Simulation summary

Formula	Symmetry	System	Theory	Remark	Surface energy [J/m2]
TaW₂Mo (001) surface	C2/c	6.8 Å film	DFT-PBEsol	-	3.36
Fe₂Co₂Ni (001) surface	C2/m	10.9 Å film	vdW-DF-C09	doubtful: it includes the strain energy of another functional's geometry	3.40
ScTaO4	I-4m2	(100) surface, 3.9 Å film	SevenNet-l3i5+D3(BJ) (machine-learned potential)	-	0.88
W4Ag	Fmmm	(010) surface, 4.5 Å film	DFT-PBE	-	2.32
ordered CuIn₀.₅Al₀.₅O₂ (010) surface	C2/m	4.6 Å film	vdW-DF-C09	doubtful: it includes the strain energy of another functional's geometry	1.42
Nb2As3P	C2/m	(100) surface, 13.8 Å film	MACE-MPA-0 (machine-learned potential)	-	0.94
MoPt2-type VPt₂ (001) surface	-	8.4 Å film	WC	doubtful: it includes the strain energy of another functional's geometry	2.60
CaCl₂ (calcium chloride)	Fm3̄m	(111) surface plane, 7.6 Å film	DFT-r2SCAN	doubtful: it includes the strain energy of another functional's geometry	0.18
NbAs₂ (niobium diarsenide)	C2/m	(100) surface plane, 16.3 Å film	AM05	doubtful: it includes the strain energy of another functional's geometry	1.64
Cd₂SiO₄ (cadmium orthosilicate)	Pbam	(010) surface plane, 14.6 Å film	PBEsol+D3	doubtful: it includes the strain energy of another functional's geometry	1.79
ordered Sn₀.₅Si₀.₅O₂ (100) surface	P4̄2₁m	8.9 Å film	PET-OMAD-S (machine-learned potential)	-	1.07
FeCoB	Fmmm	(110) surface, 3.5 Å film	MACE-MPA-0 (machine-learned potential)	-	2.62
InAl2P2As	Imm2	(100) surface, 8.0 Å film	r2SCAN+D3(BJ)	doubtful: it includes the strain energy of another functional's geometry	0.97
CoCu (112̄0) surface	P6̄m2	8.6 Å film	MACE-MPA-0 (machine-learned potential)	-	1.82
HfO2	P42/nmc	(100) surface, 5.3 Å film	MACE-MPA-0+D3(BJ) (machine-learned potential)	-	1.97
Ta₄WC₅ (100) surface	I4/m	14.1 Å film	PET-OMAD-S (machine-learned potential)	-	2.16
GaAlNP (112̄0) surface	P3m1	3.5 Å film	DFT (LDA)	doubtful: it includes the strain energy of another functional's geometry	0.60
B1 indium nitride (001) surface	-	16.3 Å film	SevenNet-0 (machine-learned potential)	-	0.25
ordered Zr₀.₅Ti₀.₅WC₂ (010) surface	C2/m	6.2 Å film	PET-OMAD-S (machine-learned potential)	-	3.18
CSi3	P3m1	(11-20) surface, 10.1 Å film	MACE-MPA-0 (machine-learned potential)	-	0.79
LaFeSi	P4/nmm	(100) surface, 6.1 Å film	DFT-PBEsol	-	1.47
CsI₃ (cesium triiodide)	Pnma	(001) surface plane, 15.1 Å film	PET-OMAD-S (machine-learned potential)	-	0.08
ordered GaP₀.₅As₀.₅ (112̄0) surface	P3m1	5.9 Å film	DFT-PBE	doubtful: it includes the strain energy of another functional's geometry	0.58
CaMgF₄ (010) surface	Cmmm	3.6 Å film	LAK	doubtful: it includes the strain energy of another functional's geometry	0.86